Simulation summary

Within r²SCAN, Zr5In [Cmmm, orthorhombic] is found to have a volume of 22.8 Å³/atom.
The neutral point defect Ru_Pt in RuPt2 [I4/mmm, tetragonal] (27-site supercell, μ_Ru at the Ru-rich limit) was studied in HSE06 (remark: doubtful: it includes the strain energy of another functional's geometry), where its formation energy equals -0.04 eV.
Within HSE06, the TiNb2Ru3(10-10) surface [P-3m1, trigonal] (7.6 Å thin film) is found to have a work function of 3.79 eV.
TiV5 [C2/m] was studied in optB88-vdW, where its density of states within about 0.4 eV of the Fermi level equals 1.680 states/eV per atom.
The point defect Zn_Mn in MnCo2Ge [Fm-3m, cubic] (substitution level 1/8) was studied in r²SCAN+rVV10, where its substitution energy equals 1.37 eV.
A thin (11-20)-oriented layer of Pt2Ag (≈12-Å-thick layer, film plane {110} in the underlying cubic frame, outermost Ag exchanged for Cu) was studied in PBEsol, where its mean distance to the nearest neighbour equals 2.648 Å, its height between the outermost atoms equals 10.69 Å and its distance from a replaced site to the nearest atom of the rest of the film equals 2.569 Å.
Within HSE06, BaAuZn2Si [I4mm] is found to have a theoretical band gap of 0.00 eV.
Within BEEF-vdW, the point defect Au_Cd (site 1 of 3) in ordered Cd0.6Zn0.4S0.8Te0.2 [C2, monoclinic] (substitution level 1/9) (remark: doubtful: the moment doesn't fit the electron count, so bands are partly filled on this k-mesh) is found to have a net spin moment of the cell of 0.501 μB and a largest spin moment on one atom of 0.088 μB.
The (10-10) surface of Pb2CdSTe2 [P-3m1] (11.3 Å film) was studied in HISS+SOC, where its theoretical band gap equals 0.85 eV.
The (11-20) surface of Zr2GaC [R-3m] (6.6 Å film) was studied in PET-OMAD-S (machine-learned potential), where its surface energy equals 2.23 J/m2.
Within PBEsol, AgAlSTe [Cc, monoclinic] is found to have a hole mass (harmonic mean over directions) of 0.315 m_e, a shear modulus (Hill average) of 19.23 GPa, a Young's modulus (Hill average) of 52.10 GPa, a highest zone-centre vibration of the computed cell of 415.0 cm⁻¹, a Poisson's ratio (Hill average) of 0.355 and a longitudinal speed of sound in a polycrystal of 4.170 km/s.
A15 Ta3Sn was studied in GAM, where its density of states within about 0.4 eV of the Fermi level equals 0.961 states/eV per atom.